Calculated properties

an α-In2Se3-type monolayer of In2S3, at +1% biaxial strain, uniform polarization reversal at fixed lattice / DFT-PBEsol (remark: not checked against measurements) / switching barrier 38.47 meV per 5-atom cell
Ga2S3 monolayer (α-In2Se3 prototype), at -2% biaxial strain, uniform polarization reversal at fixed lattice / r2SCAN+rVV10 (remark: not checked against measurements) / switching barrier 124.59 meV per 5-atom cell